First-principles data

| formula | system | theory | remark | log10 of the rate constant of crossing the barrier in s⁻¹ (from the adsorbed state, 300 °C) | log10 of the rate constant of crossing the barrier in s⁻¹ (from the adsorbed state, 400 °C) |
|---|---|---|---|---|---|
| (101)-oriented alpha-cristobalite SiO2 with a silanol number of 4.9 OH/nm2 (all single silanols) | reaction O-WCl5* + H2O → O-WCl4(OH)* + HCl (co-reactant's ligand exchange; following O-H* + WCl6 → O-WCl5* + HCl; the grafted W is bonded to one O of the surface), 1.63 nm² surface cell | transition-state theory on rev-vdW-DF2//r²SCAN+rVV10 | r2SCAN+rVV10 missed its lab check on barriers | 1.7 | 3.3 |